Simulation summary

crystal, space group, case, theory, remark, activation energy of diffusion at a fixed vacancy concentration [eV]
TaN, P6̄m2, "bismuth diffusing by the vacancy mechanism, substitutional on the N site, paired with V_N", r2SCAN, this method missed its lab check; a structure wasn't relaxed in its final electronic state, 4.13
Ni2Si, Pnma, "Ti migration by the vacancy mechanism, on Ni's site, paired with a vacancy of Ni, axes b < a < c", optB86b-vdW on r2SCAN geometries, the same calculation in r2SCAN missed its lab check, 1.41
Ru₂Al₃, I4/mmm, "beryllium diffusing by the vacancy mechanism, substitutional on the Ru site, paired with V_Ru", PBEsol on r2SCAN geometries, the same calculation in r2SCAN missed its lab check, 2.74
MoC, P6̄m2, "silicon diffusing by the vacancy mechanism, substitutional on the Mo site, paired with V_Mo", RPBE on r2SCAN geometries, the same calculation in r2SCAN missed its lab check, 1.96
NbC, Fm-3m, "La migration by the vacancy mechanism, on Nb's site, paired with a vacancy of Nb", PBEsol on r2SCAN geometries, the same calculation in r2SCAN missed its lab check; the ideal crystal is unstable in this method; may not be converged with the cell's size; an upper bound, 3.63
NiSi, Pnma, "lanthanum diffusing by the vacancy mechanism, replacing silicon, paired with a silicon vacancy, b the shortest and c the longest axis", optB86b-vdW on r2SCAN geometries, the same calculation in r2SCAN missed its lab check; may not be converged with the cell's size; an upper bound, -0.31
MoP, P6̄m2, "manganese diffusing by the vacancy mechanism, substitutional on the Mo site, paired with V_Mo", PBEsol on r2SCAN geometries, the same calculation in r2SCAN missed its lab check, 3.86
ScAl, Pm3̄m, "rhenium diffusing by the vacancy mechanism, starting from Re_Sc + V_Sc, lowest-energy pair with Re moved to the Al site", optB86b-vdW on r2SCAN geometries, the same calculation in r2SCAN missed its lab check, 1.19
NiSi₂, Fm3̄m, "cobalt diffusing by the vacancy mechanism, substitutional on the Ni site, paired with V_Ni", optB86b-vdW on r2SCAN geometries, the same calculation in r2SCAN missed its lab check; an upper bound, 3.62
NbAl₃, I4/mmm, "gallium diffusing by the vacancy mechanism, substitutional on the Al site, paired with V_Al", PBEsol on r2SCAN geometries, the same calculation in r2SCAN missed its lab check, 0.94
PtAl₂, Fm3̄m, "rhodium diffusing by the vacancy mechanism, substitutional on the Al site, paired with V_Al", PBEsol on r2SCAN geometries, the same calculation in r2SCAN missed its lab check, 1.13
RuTi, Pm3̄m, "tantalum diffusing by the vacancy mechanism, starting from Ta_Ru + V_Ru, lowest-energy pair with Ta moved to the Ti site", PBEsol on r2SCAN geometries, the same calculation in r2SCAN missed its lab check; an upper bound, 4.16